Computed values

[r2SCAN+rVV10] Mg3SeS2 (space group Cc): self-trapped hole level depth = 1.01 eV, energy gain upon hole self-trapping = 0.30 eV
[DFT-r2SCAN] Zr5N2 (space group C2/c) (remark: −1.36 eV and −1.11 eV on other faces): H adsorption energy (r2SCAN) = -1.32 eV
[r2SCAN+rVV10] Bi2MgS4 (space group R-3m), (0001) surface: specific surface energy = 0.14 J/m^2
[DFT-HSE06] V4Sr7Te12O41 (space group P-1): computed minimum direct energy gap = 3.99 eV, computed Eg (with SOC) = 4.00 eV